DFT results

## Mn3SnN antiperovskite
r2SCAN results
formation energy: -0.33 eV/atom

## tetragonal CuAlGeS4 (I-4)
r2SCAN results
formation energy: -0.73 eV/atom